Crystal  Case  Method  Remark  Isotropic part of the ⁷⁵As hyperfine interaction [MHz]  Axial hyperfine interaction parameter b for ⁷⁵As (where A∥ = a + 2b) [MHz]
gallium arsenide  gallium–gallium complex (Ga(As)–Ga(As)), charge -1, spin 1/2, about C1 symmetry, nucleus: As with 4 Ga at 2.44 to 2.47 Å, 3.93 Å from the atom with the most spin  PBEsol on HSE06 geometries  sensitive to the k-mesh; the isotropic part lacks core polarization; in a test radical the isotropic part was over 25% off the all-electron value  55.3  24.5